Computed values

Within RPBE, a Cl substitutional on Si (Cl_Si) in PdSi [Pnma] (remark: not checked against measurements; a lower pair with a displaced host atom isn't counted) is found to have a ΔE_f relative to the most stable Cl site (Si-rich limit set by E_f = 0 for a native defect) of 0.50 eV.